DFT results

Formula; System; Theory; Remark; Harmonic vibrational frequency (intensity-weighted average) [cm^-1]
α-cristobalite SiO2(101) slab bearing 4.9 single silanols (≡Si-OH) per square nanometer of surface; "band of the Hf-O stretch of O bonded to C and Hf (mixed with the O-C stretch of CH3 bonded to O; 2 modes per cell) at the reacting site before the step O-Hf(OMe)3* → O-HfH(OMe)2* + H2C=O (earlier: Hf(OMe)4 monomer binds at O-H and loses OMe as MeOH), cell area 1.6 nm²"; rev-vdW-DF2; "such values missed their lab check in r2SCAN+rVV10; less sure, as it couples to atoms that were held"; 477